Computed values

amorphous SiO2 with 4.1 OH per nm², reaction [C4H12NSi]* + Ru(C6H6)(chd) → [C4H12NSi]Ru(C6H6)* + chd (Ru(C6H6)(chd) = (benzene)(1,3-cyclohexadiene)ruthenium) at a full inhibitor layer of bis(dimethylamino)dimethylsilane (bound by SiMe2(NMe2)2 + H* → SiC4H12N* + C2H7N; 2.1 per nm²), 1.45 nm² cell, gas at 10 Pa; transition-state theory on rev-vdW-DF2//r2SCAN+rVV10 (remark: not checked against measurements; from a constrained structure, not a true saddle; one patch of a glass that a learned potential made; the slab has a lower form; the true top may be higher; with estimated vibrations); log10 of the rate constant from the adsorbed state in s⁻¹ at 250 °C: -18.5